Simulation summary

| Formula | Case | Method | Remark | Energy difference between final and initial states, E_f − E_i [eV] |
|---|---|---|---|---|
| O vacancy near the amorphous SiO2/β-Ga2O3(-201) interface | 0.4 Å into the amorphous SiO2 from interface 1, total charge +1, reaction: H in the O vacancy → the vacancy + H on a nearby anion | HISS | one path at one site in one model; an end point may not be fully relaxed; the path dips below its start; the products have a lower arrangement; not checked against measurements | 2.76 |